## triclinic MgCd<sub>5</sub>S<sub>2</sub>Te<sub>4</sub> (P1), neutral point defect V<sub>Te</sub> (site 2 of 4), relative to the pure elements, supercell of 24 atoms
r²SCAN results
defect formation energy: 2.33 eV

## TiCuSb (I4/mmm), neutral Ti vacancy, 30-atom cell, from the pure elements
r²SCAN results
defect formation energy: 0.45 eV

## orthorhombic Sr<sub>3</sub>Pd (Cmcm), neutral point defect O<sub>i</sub>, 24-atom simulation cell, Pd-rich chemical potentials
HSE06 results
remark: doubtful: it includes the strain energy of another functional's geometry
defect formation energy: -4.59 eV

## tetragonal Hf<sub>2</sub>ZrAgN (P4/mmm), neutral point defect V<sub>Ag</sub>, relative to the pure elements, supercell of 30 atoms
MACE-MPA-0 (machine-learned potential) results
defect formation energy: 2.38 eV

## monoclinic GaAl<sub>3</sub>N<sub>2</sub>As<sub>2</sub> (Pm), neutral point defect V<sub>Ga</sub>, relative to the pure elements, supercell of 32 atoms
LDA results
remark: doubtful: it includes the strain energy of another functional's geometry
defect formation energy: 2.54 eV

## orthorhombic Ga<sub>3</sub>Al<sub>4</sub>As<sub>6</sub>Sb (Imm2), neutral point defect V<sub>Ga</sub> (site 2 of 3), relative to the pure elements, supercell of 28 atoms
PBEsol results
defect formation energy: 3.34 eV

## 1T-HfTe<sub>2</sub> (P-3m1), neutral point defect V<sub>Hf</sub>, 27-atom simulation cell, Hf-rich chemical potentials
MACE-MPA-0 (machine-learned potential) results
remark: doubtful: it includes the strain energy of another functional's geometry
defect formation energy: 4.19 eV

## orthorhombic Ti<sub>4</sub>Nb<sub>3</sub>Pd (Pmmm), neutral point defect V<sub>Nb</sub> (8-fold site), relative to the pure elements, supercell of 32 atoms
r2SCAN+SOC results
remark: doubtful: it includes the strain energy of another functional's geometry
defect formation energy: 1.60 eV

## cubic Cu<sub>7</sub>Al (Fm-3m), neutral point defect Cu<sub>Al</sub>, 32-atom simulation cell, Cu-rich chemical potentials
PET-OMat-S (machine-learned potential) results
defect formation energy: 0.00 eV

## ordered PtSe<sub>1.5</sub>Te<sub>0.5</sub>, neutral point defect V<sub>Pt</sub> (next to 5 Se and 1 Te) in a sheet, relative to the pure elements, supercell of 24 atoms
r2SCAN+D3(BJ) results
remark: doubtful: the cell, or its vacuum, may be too small for this result
defect formation energy: 3.18 eV

## rhombohedral Al<sub>7</sub>P<sub>6</sub>As (R3m), neutral point defect V<sub>P</sub> (site 3 of 6), relative to the pure elements, supercell of 56 atoms
HSE06 results
remark: doubtful: it includes the strain energy of another functional's geometry
defect formation energy: 4.47 eV

## monoclinic Cd<sub>8</sub>S<sub>2</sub>Se<sub>5</sub>Te (Cm), neutral point defect V<sub>Se</sub> (site 5 of 5), relative to the pure elements, supercell of 32 atoms
r²SCAN results
defect formation energy: 2.89 eV

## monoclinic Zr<sub>2</sub>TiPtSi<sub>4</sub> (Pm), neutral point defect V<sub>Pt</sub>, relative to the pure elements, supercell of 32 atoms
optB88-vdW results
remark: doubtful: it includes the strain energy of another functional's geometry
defect formation energy: 1.39 eV

## tetragonal La<sub>2</sub>Ag<sub>3</sub>CuSn<sub>4</sub> (P-4m2), neutral point defect Sn<sub>Ag</sub> (4-fold site), relative to the pure elements, supercell of 30 atoms
HSE06 results
remark: doubtful: it includes the strain energy of another functional's geometry
defect formation energy: 0.69 eV

## hexagonal LaPt<sub>6</sub>Ge<sub>3</sub>Si (P-6m2), neutral point defect V<sub>Pt</sub> (4-fold site), relative to the pure elements, supercell of 33 atoms
TM results
remark: doubtful: it includes the strain energy of another functional's geometry
defect formation energy: 1.36 eV

## hexagonal Ti<sub>4</sub>AuC<sub>2</sub>Sb (P-6m2), neutral point defect V<sub>Au</sub>, relative to the pure elements, supercell of 32 atoms
PBEsol results
defect formation energy: 1.85 eV

## Y6Sb5Se (C2/m), neutral N interstitial, 36-atom cell, from the pure elements
r2SCAN+SOC results
remark: doubtful: it includes the strain energy of another functional's geometry
defect formation energy: 0.26 eV

## trigonal Ti<sub>6</sub>CoS<sub>2</sub> (P31m), neutral point defect V<sub>Ti</sub> (11-fold site), relative to the pure elements, supercell of 27 atoms
LDA results
remark: doubtful: it includes the strain energy of another functional's geometry
defect formation energy: 2.28 eV

## tetragonal Ir<sub>4</sub>Ni<sub>5</sub> (I4/mmm), neutral point defect V<sub>Ni</sub> (next to 6 Ir and 6 Ni), 27-atom simulation cell, Ni-rich chemical potentials
r2SCAN+rVV10 results
defect formation energy: 1.64 eV

## rhombohedral Nb<sub>2</sub>AuC (R-3m), neutral point defect V<sub>Au</sub>, relative to the pure elements, supercell of 28 atoms
PET-OMAD-S (machine-learned potential) results
defect formation energy: 1.87 eV

## BaGaAlS4 (P4/nbm), neutral Ga interstitial, 28-atom cell, from the pure elements
HSE06 results
remark: doubtful: it includes the strain energy of another functional's geometry
defect formation energy: 2.12 eV

## In4AlP2Sb3 (P1), neutral Sb vacancy (site 3 of 3), 30-atom cell, from the pure elements
PBEsol results
remark: doubtful
defect formation energy: 2.02 eV

## tetragonal Sr<sub>2</sub>CaCu<sub>2</sub> (P4/mbm), neutral point defect V<sub>Ca</sub>, relative to the pure elements, supercell of 30 atoms
PET-OMat-S (machine-learned potential) results
defect formation energy: 0.57 eV

## rhombohedral Ta<sub>2</sub>V<sub>3</sub>W (R-3m), neutral point defect Ta<sub>W</sub>, relative to the pure elements, supercell of 24 atoms
PBEsol results
defect formation energy: 0.63 eV